crystal  symmetry  case  functional  nearest-neighbor distance averaged over all atoms [Å]  vertical distance between the film's topmost and bottommost nuclei [Å]  minimum interatomic distance [Å]
rutile HfO2  P42/mnm  (001) surface, 4.8 Å film  DFT-r2SCAN  1.985  3.077  1.967